gaseous ClO2F⁻ (doublet, much stretched, anion of: fluorodioxochlorine) was studied in ωB97X-D3(BJ), where its Hirshfeld charge on the Cl atom equals 0.40 e, its Hirshfeld charge on each O atom equals -0.36 e, its Hirshfeld charge on the F atom equals -0.69 e, its Hirshfeld spin population on the Cl atom equals 0.37, its Hirshfeld spin population on each O atom equals 0.24 and its Hirshfeld spin population on the F atom equals 0.15.

Within ωB97X-D3(BJ), gaseous ClF2⁻ (singlet, anion of: chlorine difluoride) is found to have a Hirshfeld charge on the Cl atom of -0.14 e and a Hirshfeld charge on each F atom of -0.43 e.